Computed values

Task: estimate the r2SCAN+U shifted to the HSE06 gap result for Ba3MnGe2O8 [No. 164].
Answer: refractive index at long wavelengths 1.86, electronic permittivity 3.47, refractive index at 589 nm 1.89, birefringence at long wavelengths 0.056, birefringence at 589 nm 0.059 and Abbe number 42

Task: estimate the r2SCAN+U result for the uranium titanium fluoride UTiF7 [No. 4].
Answer: mean Bader charge (U) 2.96 e, mean Bader charge (Ti) 2.25 e and mean Bader charge (F) -0.74 e

Q: What does r2SCAN+rVV10 give for the mercury niobium fluoride Hg2NbF6 [No. 162]?
A: The states at the Fermi level per eV per atom of its element (Hg 5d) is 0.009, the states at the Fermi level per eV per atom of its element (Nb 4d) is 0.008 and the states at the Fermi level per eV per atom of its element (F 2p) is 0.006.

Task: estimate the r2SCAN meta-GGA result for CuMnIrS4 [Imma].
Answer: mean Bader basin volume (Cu) 13.8 Å³, mean Bader basin volume (Mn) 9.3 Å³, mean Bader basin volume (Ir) 15.3 Å³ and mean Bader basin volume (S) 20.1 Å³

Task: estimate the r2SCAN+rVV10 result for PaHCl6 [P-1].
Answer: band centre from the valence band top (filled shells, Cl 3p) -1.39 eV

Task: estimate the r2SCAN+rVV10 result for the silver bismuth copper selenide AgBi2CuSe4 [No. 31].
Answer: hole mass (along a) 0.45 m_e, hole mass (along b) 0.50 m_e and hole mass (along c) 2.0 m_e

Task: estimate the r2SCAN meta-GGA result for Hf3C2O [No. 12].
Answer: nearest neighbours (Hf–C) 2.21 Å and nearest neighbours (Hf–O) 2.33 Å

Task: estimate the r2SCAN meta-GGA result for the magnesium manganese tantalum nitride Mg3MnTa2N6 [No. 12].
Answer: sizes of spin moments (with spin-orbit coupling, Mn) 3.95 μB